DFT results

| Formula | Space group | Case | Functional | Theoretical smallest direct gap [eV] |
|---|---|---|---|---|
| strontium peroxide | Cmcm, orthorhombic | +0.75% strain applied along the [001] axis | DFT-HSE06 | 4.795 |
| BaSeSO6 | R3, rhombohedral | (0001) biaxial strain, ε∥ = +1.6%, ε⊥ = 0 | HSE12s | 5.819 |
| Ba2H3I | P-3m1 | - | HISS | 3.990 |
| NaLaGeO4 | P4/nmm | on the lattice of NaLaHfO4 | DFT-r2SCAN | 1.704 |
| TiZrSnSe6 | R3, rhombohedral | - | HISS+SOC | 1.229 |
| Na4LiI5 | Immm, orthorhombic | - | GW (G₀W₀@r2SCAN) | 5.964 |
| NaBiSeTe | R3m | - | DFT-PBEsol | 1.333 |
| K2Li2SeTe | P4mm, tetragonal | - | vdW-DF-cx | 2.449 |
| Ca4S3Se | P4/mmm, tetragonal | - | TM | 2.286 |
| perovskite-type rubidium tantalate | - | - | DFT-r2SCAN | 2.961 |
| LuSc2In2N5 | Imm2, orthorhombic | - | BLYP | 1.256 |
| LaYO3 | P21/m | - | GW (G₀W₀@HSE06) | 4.292 |